cubic diamond (carbon), substitutional W atom, charge 0, spin 1, about Td symmetry, nucleus: C with 4 C at 1.53 to 1.55 Å, 4.38 Å from the atom with the most spin, mean of 12 alike / HSE / isotropic ¹³C hyperfine coupling constant: 0.93 MHz / anisotropic ¹³C HFC A<sub>aniso</sub> (A∥ = A<sub>iso</sub> + 2A_aniso): 0.22 MHz / spin density integrated over the atom's Voronoi cell: 0.001 electrons
amorphous In-Ga oxide (In:Ga = 2:1), In atom (bonded to 5 O at 2.06 to 2.42 Å), defect-free, quenched sample 5 / HSE06 on r²SCAN geometries (remark: such values missed their lab check, which had only other elements; a learned potential made the glass) / ¹¹⁵In C_Q: 273 MHz
polar Pca2₁ ZrO<sub>2</sub> with cation-site fractions of 6.25% La and 6.25% Nb, film orientation (001), biaxial strain -2%, one Zr<sub>28</sub>La<sub>2</sub>Nb<sub>2</sub>O<sub>64</sub> SQS, switching path: uniform, via Pbcm, oxygen through the cation planes / r²SCAN+rVV10 / volume per cation at the transition state: 33.38 Å^3 / calculated band gap (at the transition state): 3.6 eV
m-phase Hf<sub>0.5</sub>Zr<sub>0.5</sub>O<sub>2</sub> (P21/c) containing strontium at 3.12% and tantalum at 6.25% of all cations, stress-free, Zr<sub>15</sub>Hf<sub>14</sub>Ta<sub>2</sub>SrO<sub>64</sub> SQS supercell, one configuration / r²SCAN+rVV10 / average Born effective charge of Ta: 6.22 e / average Born effective charge of Hf: 5.20 e / average Born effective charge of Zr: 5.27 e / average Born effective charge of Sr: 2.61 e / average Born effective charge of O: -2.61 e
non-crystalline In–Ga–Zn oxide with [In]:[Ga]:[Zn] = 3:2:1, Ga atom (bonded to 4 O; 2.57 Å from the defect) at interstitial H (charge -1; as a hydroxyl; nearest metals In at 2.4 Å, Zn at 2.4 Å, In at 2.5 Å, Ga at 2.6 Å and In at 3.1 Å) / HSE06 on r²SCAN geometries (remark: such values missed their lab check; a learned potential made the glass; metals trap two of the electrons, and in HSE06 such forms are almost never as stable as charge +1) / C_Q(⁷¹Ga): 14.1 MHz
AlN(10-10) with all Al on-top sites singly occupied by NH<sub>2</sub> and all N on-top sites by H, band of the antisymmetric N-C stretch of CH3 bonded to N (mixed with the rock of CH3 bonded to N; the lower in wavenumber of 2 such; one mode per cell) at the reacting site after the step N-H* + Hf(NMe2)4 → N-Hf(NMe2)3* + HNMe2, 0.9 nm² supercell / r²SCAN+rVV10 (remark: noisy force constants; the product may have lower forms) / Cartesian harmonic force constant k coupling the two atoms along their bond: 19.3 eV/Å² / participation of the named motion in the band: 52 %
4H-silicon carbide, interstitial C complexed with As on the Si site, 4H polytype, charge -1, C1 symmetry, local vibrational mode: the 2nd highest of 2 / r²SCAN / fraction of the mode's kinetic energy localized on the defect's C atom: 0.46 / fraction of the mode's kinetic energy on one C atom 1.45 Å from the defect C atom: 0.32 / kinetic energy distribution (KED) fraction for one carbon atom in the vicinity of the defect: 0.07 / mode kinetic energy fraction on As at 1.74 Å from the defect's C: 0.03 / angle between the c axis and the displacement of the defect C atom: 59 °
β-Si<sub>3</sub>N<sub>4</sub>(0001) terminated with 6.0 NH<sub>2</sub>/nm² and 6.0 NH/nm², etch step (*N)2(*NH)Si(NH2) + HCl(g) + H2O(g) → (*N)2(*NH)SiCl + H2O(g) + NH3(g) (HCl replacing NH2, with H2O as the proton's relay), surface unit cell of 1.50 nm² / r²SCAN+rVV10 (remark: not checked against measurements; a proton is already shared or passed in the adsorbed state) / combined adsorption energy of the two reactant molecules before reaction (negative = exothermic): -1.77 eV